DFT results

isolated Mo⁰–Xe⁰ atom pair, lowest-energy electronic solution found, head-on encounter, energy as ECM | scalar-relativistic CCSD(T) (remark: not checked against measurements) | internuclear separation at closest approach for E = 3000 eV 0.512 Å
gas-phase ion-pair formation e⁻ + ZnH(OEt) → Zn(OEt)⁺ + H⁻ + e⁻ | ωB97M-V//ωB97X-D3(BJ) (remark: not checked against measurements) | 0 K thermochemical limit for the reaction 10.88 eV
reaction Ta(CH3O)5(g) + 2 SiCl4(g) → TaSi2(s) + 5 CO(g) + 7/2 H2(g) + 8 HCl(g) | rev-vdW-DF2 (remark: this method missed its lab check, putting depositions too far uphill) | reaction energy (electronic) 16.27 eV | reaction free energy ΔG(T = 200 °C, pi = 1 bar for each gas) 5.68 eV | reaction free energy ΔG(T = 300 °C, pi = 1 bar for each gas) 3.86 eV | reaction free energy ΔG(T = 400 °C, pi = 1 bar for each gas) 2.03 eV
wurtzite AlN with La on 8.33% of the cation sites, (0001) film at -2% biaxial strain, one quasi-random Al44La4N48 cell, single domain | r2SCAN (remark: the same calculation in r2SCAN+rVV10 missed its lab check) | piezoelectric strain coefficient d33,f of a clamped thin film, normal to the film plane 2.96 pm/V
(0001) surface of α-Al2O3 with 10.2 HF per nm² adsorbed on the clean surface, 1.37 nm^2 surface supercell | r2SCAN+rVV10 (remark: a rebuilt layer, which a real surface needn't reach; from a provisional projection) | mean O–Al back-bond ICOHP on the unmodified surface (bonds that stay intact, surface O later lifted and bonded to 2 added H) -6.94 eV | bond-averaged ICOHP after modification between a lifted surface O bound to 2 added H and the Al neighbours to which it is still back-bonded -5.43 eV
the gas-phase dissociative electron attachment e⁻ + SO(OH)2 → SO(OH)⁻ + OH, parent molecule: sulfurous acid | PBE0-D3(BJ)//ωB97X-D3(BJ) (remark: not checked against measurements) | 0 K thermochemical limit for the reaction 2.13 eV
regular Al-O bond near the interface of Al2O3 on Ga-terminated GaAs(001), 1.2 Å into the amorphous Al2O3 from interface 1, the upper cation-terminated (001) face of GaAs against Al2O3, total charge 0, reaction: Al-O + H2O → Al-OH + H-O | RPBE + transition-state theory with a kT/h prefactor (remark: one path at one site in one model; not checked against measurements) | log₁₀ of the forward reaction rate (s⁻¹) including zero-point energy at 125 °C 2.3 | log₁₀ of the forward reaction rate (s⁻¹) including zero-point energy at 400 °C 6.8
unsaturated bond on a Si atom bonded to three N atoms, close to the interface of Si3N4 on the polar faces of GaN, 5.1 Å into the amorphous Si3N4 from interface 2, the N face, (000-1), of GaN against Si3N4, total charge +1, reaction: Si-H + H on an anion → bare Si + H2 | r2SCAN (remark: one path at one site in one model; the H2 is bound to the site; only H's modes are counted; not checked against measurements) | ZPE correction to Ea,fwd with ordinary hydrogen (protium) -0.195 eV | ZPE correction to the forward barrier (D) -0.138 eV | zero-point vibrational energy correction to the reverse activation barrier, ordinary hydrogen (¹H) -0.037 eV | zero-point energy correction to the reverse barrier for deuterium -0.026 eV | zero-point energy correction to the reaction energy, with hydrogen -0.158 eV | ZPE correction to the reaction energy (D) -0.112 eV